First-principles data

## cubic Laves phase ScAl2
revPBE results
formation enthalpy: -0.48 eV atom⁻¹
lab value: formation enthalpy -141.6 kJ/mol (reaction calorimetry)